First-principles data

According to TASK, monoclinic Sn<sub>2</sub>SO<sub>4</sub>F<sub>2</sub> in C2/c has a theoretical TASK band gap indirectness (E<sub>dir</sub> − E<sub>g</sub>) of 0.17 eV.
According to TASK, trigonal SnB<sub>2</sub>O<sub>3</sub>F<sub>2</sub> in P31m has a theoretical TASK band gap indirectness (E<sub>dir</sub> − E<sub>g</sub>) of 0.20 eV.
According to TASK, chalcopyrite CuGaTe2 in I-42d has a theoretical TASK band gap indirectness (E<sub>dir</sub> − E<sub>g</sub>) of 0.00 eV.
According to TASK, Ag3Ir(CN)6 in P-31m has a theoretical TASK band gap indirectness (E<sub>dir</sub> − E<sub>g</sub>) of 0.13 eV.
According to TASK, BeV2O6 in C2 has a theoretical TASK band gap indirectness (E<sub>dir</sub> − E<sub>g</sub>) of 0.05 eV.
At the TASK level, wurtzite ZnO in P6<sub>3</sub>mc shows a theoretical TASK band gap indirectness (E<sub>dir</sub> − E<sub>g</sub>) of 0.00 eV.
At the TASK level, RbYBeF6 in P21/m shows a theoretical TASK band gap indirectness (E<sub>dir</sub> − E<sub>g</sub>) of 0.00 eV.
According to TASK, orthorhombic CrMgO<sub>4</sub> in Cmcm has a theoretical TASK band gap indirectness (E<sub>dir</sub> − E<sub>g</sub>) of 0.10 eV.
According to TASK, tetragonal WAg<sub>2</sub>S<sub>4</sub> in I-4 has a theoretical TASK band gap indirectness (E<sub>dir</sub> − E<sub>g</sub>) of 0.78 eV.
According to TASK, tetragonal CdLi<sub>2</sub>GeTe<sub>4</sub> in I-4 has a theoretical TASK band gap indirectness (E<sub>dir</sub> − E<sub>g</sub>) of 0.25 eV.
At the TASK level, triclinic LiWO<sub>6</sub>P in P1 shows a theoretical TASK band gap indirectness (E<sub>dir</sub> − E<sub>g</sub>) of 0.18 eV.
According to TASK, hexagonal ZnLiP in P6<sub>3</sub>mc has a theoretical TASK band gap indirectness (E<sub>dir</sub> − E<sub>g</sub>) of 0.00 eV.